compound; symmetry; system; functional; result
Ir2Pd2GeSi(11-20); P3m1; 4.1 Å film; DFT-PBE; "average nearest-neighbor distance ⟨dNN⟩ 2.421 Å; extent of the slab's atomic coordinates along the surface normal 2.252 Å; separation of the closest pair of atoms 2.367 Å"
InGaO2; R3m; sheet, 4 layers; PBE+D3(BJ); "average nearest-neighbor distance ⟨dNN⟩ 2.044 Å; vertical height h between the lowest and highest atoms 23.94 Å; average layer spacing d_avg 6.572 Å"